First-principles data

QSGW run on MgAl2GeO6 in No. 164, ε_biax = -1.6% in the (0001) plane finished: calculated lowest direct band-gap energy E_dir = 4.455 eV